First-principles data

Task: estimate the r²SCAN+U result for K2CrSnF6 (space group C2/m).
Answer: nearest neighbours (Cr–F) 2.00 Å, nearest neighbours (Sn–F) 2.32 Å and nearest neighbours (K–F) 2.64 Å

Q: What does r²SCAN give for Y2TiMnSi2 (space group P-4m2)?
A: The unscreened plasma energy of free electrons is 2.10 eV, the least unscreened plasma energy over polarisations is 1.38 eV, the lowest plasmon is 15.40 eV, the sunlight absorbed by an opaque piece is 53 %, the daylight through a 10 nm film is 29 % and the width of hyperbolic range is 0.00 eV.

Task: estimate the r²SCAN+rVV10 result for W3Te2S4 (space group P3m1).
Answer: mean Bader charge (W) 1.20 e, mean Bader charge (Te) -0.30 e and mean Bader charge (S) -0.75 e

Task: estimate the r²SCAN result for Pd2AuZn4 (space group I4/mmm).
Answer: unscreened plasma energy of free electrons 6.06 eV, least unscreened plasma energy over polarisations 4.80 eV, lowest plasmon 11.60 eV, plasmonic quality −ε1/ε2 at 633 nm 2.0, sunlight absorbed by an opaque piece 23 % and daylight through a 10 nm film 45 %